Computed values

substitutional phosphorus impurity on a host site 2.3 Å below the stepped (10-15) face of ruthenium by rev-vdW-DF2 (remark: this method missed its lab check on pure metals) → formation energy of substitutional P at the Ru site relative to PH3(g) − 3/2 H2(g) and Ru(s) -0.39 eV, segregation energy ΔE_seg referenced to a like site 3.9 Å beneath the surface (negative values favour this site) -0.59 eV
I-doped Rh(110) (one substitutional dopant, site 5.2 Å below the surface) by RPBE on rescaled rev-vdW-DF2 geometries (remark: the same calculation in rev-vdW-DF2 missed its lab check on pure metals) → substitutional formation energy E_f (μ_I from gaseous HI minus 1/2 H2, μ_Rh from bulk solid Rh) 2.76 eV